Calculated properties

S_Si at the A-type NiSi2/Si(111) interface, 1.95 × 10¹⁴ atoms per square centimeter / r2SCAN (remark: a lone dopant may differ; an idealized interface; this method failed its lab check) / energy relative to the main interface site (in place of Si, in the interior of Si): 0.67 eV / energy relative to the main interface site (in place of Si, in the sixth atomic layer of Si): 0.68 eV / energy relative to the main interface site (in place of Si, in the third atomic layer of Si): 0.69 eV / energy relative to the main interface site (in place of Si, in the second atomic layer of Si): 0.44 eV / energy relative to the main interface site (in place of Si, in the first atomic layer of Si): 0.51 eV / energy relative to the main interface site (in place of Si, in the first atomic layer of NiSi2): 0.00 eV
P-for-Si substitution at the abrupt interface of SiO2 with (111)-oriented Si, 1.95 × 10¹⁴ atoms per square centimeter / r2SCAN (remark: energies inside the oxide are probably several eV too high; an idealized interface; this method failed its lab check) / energy relative to the main interface site (in place of O, in the interior of SiO2): 1.66 eV
C_Ge or C_Si at the Si0.75Ge0.25/Si(001) interface, 1.69 × 10¹⁴ atoms per square centimeter / r2SCAN (remark: the alloy is an ordered stand-in) / energy relative to the main interface site (in place of Ge, in the interior of Si0.75Ge0.25): 0.10 eV
substitutional N on the As site at the AlAs/GaAs(001) interface, 1.56 × 10¹⁴ atoms per square centimeter / HSE06 / energy relative to the main interface site (in place of As, in the interior of GaAs): 1.21 eV / energy relative to the main interface site (in place of As, in the second atomic layer of AlAs): 0.00 eV / energy relative to the main interface site (in place of As, in the interior of AlAs): 0.02 eV
N substituting for Ge or Si at the SiO2/Si0.5Ge0.5(001) interface, 1.62 × 10¹⁴ atoms per square centimeter / HSE06 (remark: another sort of site lies lower; energies inside the oxide are probably several eV too high; a lone dopant may differ; an idealized interface; this method failed its lab check) / energy relative to the main interface site (in place of Ge, in the interior of Si0.5Ge0.5): 1.50 eV / energy relative to the main interface site (in place of Ge, in the second atomic layer of Si0.5Ge0.5): 0.00 eV / energy relative to the main interface site (in place of O, in the interface): -0.96 eV / energy relative to the main interface site (in place of Si, in the interior of SiO2): 12.21 eV
Pd_Ni at the NiSi0.5Ge0.5(010)/Si0.5Ge0.5(001) interface, 1.62 × 10¹⁴ atoms per square centimeter / r2SCAN (remark: an idealized interface; this method failed its lab check) / energy relative to the main interface site (in place of Si, in the interior of Si0.5Ge0.5): 1.91 eV / energy relative to the main interface site (in place of Ge, in the interior of Si0.5Ge0.5): 1.84 eV / energy relative to the main interface site (in place of Ni, in the second atomic layer of NiSi0.5Ge0.5): 0.00 eV / energy relative to the main interface site (in place of Ni, in the third atomic layer of NiSi0.5Ge0.5): 0.36 eV / energy relative to the main interface site (in place of Ni, in the interior of NiSi0.5Ge0.5): 0.26 eV
S_Ge or S_Si at the Si0.75Ge0.25/Si(001) interface, 1.69 × 10¹⁴ atoms per square centimeter / r2SCAN (remark: the alloy is an ordered stand-in) / energy relative to the main interface site (in place of Ge, in the second atomic layer of Si0.75Ge0.25): 0.00 eV / energy relative to the main interface site (in place of Si, in the interior of Si0.75Ge0.25): 0.09 eV / energy relative to the main interface site (in place of Ge, in the interior of Si0.75Ge0.25): -0.01 eV
Te substituting for P at the Au(001)/InP(001) interface, 1.43 × 10¹⁴ atoms per square centimeter / r2SCAN (remark: a lone dopant may differ; an idealized interface; this method failed its lab check on Si and Ge) / energy relative to the main interface site (in place of P, in the interior of InP): 0.87 eV / energy relative to the main interface site (in place of P, in the sixth atomic layer of InP): 0.57 eV / energy relative to the main interface site (in place of P, in the fourth atomic layer of InP): 0.33 eV / energy relative to the main interface site (in place of P, in the second atomic layer of InP): 0.00 eV
substitutional Te on the As site at the In0.25Ga0.75As/GaAs(001) interface, 1.56 × 10¹⁴ atoms per square centimeter / r2SCAN / energy relative to the main interface site (in place of As, in the interior of GaAs): 0.08 eV / energy relative to the main interface site (in place of As, in the eighth atomic layer of GaAs): 0.08 eV / energy relative to the main interface site (in place of As, in the fourth atomic layer of GaAs): 0.06 eV / energy relative to the main interface site (in place of As, in the second atomic layer of GaAs): 0.03 eV / energy relative to the main interface site (in place of As, in the first atomic layer of In0.25Ga0.75As): 0.00 eV / energy relative to the main interface site (in place of As, in the interior of In0.25Ga0.75As): -0.06 eV
substitutional Sn on the Ge site at the NiGe(010)/Ge(001) interface, 1.55 × 10¹⁴ atoms per square centimeter / r2SCAN (remark: an idealized interface; this method failed its lab check) / energy relative to the main interface site (in place of Ge, in the interior of Ge): 0.35 eV / energy relative to the main interface site (in place of Ge, in the seventh atomic layer of Ge): 0.34 eV / energy relative to the main interface site (in place of Ge, in the third atomic layer of Ge): 0.28 eV / energy relative to the main interface site (in place of Ge, in the second atomic layer of Ge): 0.17 eV / energy relative to the main interface site (in place of Ge, in the first atomic layer of Ge): 0.00 eV / energy relative to the main interface site (in place of Ge, in the third atomic layer of NiGe): 0.23 eV
TiSi(001)/Si(111) interface with Pt substituted for Ti, 1.95 × 10¹⁴ atoms per square centimeter / HSE06 (remark: another sort of site lies lower; the contact is strongly strained; an idealized interface; the same calculation in r2SCAN failed its lab check) / energy relative to the main interface site (in place of Si, in the first atomic layer of Si): -0.51 eV / energy relative to the main interface site (in place of Ti, in the first atomic layer of TiSi): 0.00 eV / energy relative to the main interface site (in place of Ti, in the interior of TiSi): 0.51 eV
substitutional Al on the Si site at the MoSi2(110)/Si(001) interface, 1.12 × 10¹⁴ atoms per square centimeter / HSE06 (remark: an idealized interface; the same calculation in r2SCAN failed its lab check) / energy relative to the main interface site (in place of Si, in the interior of Si): 1.69 eV / energy relative to the main interface site (in place of Si, in the third atomic layer of Si): 0.66 eV / energy relative to the main interface site (in place of Si, in the second atomic layer of MoSi2): 0.00 eV / energy relative to the main interface site (in place of Si, in the interior of MoSi2): 0.47 eV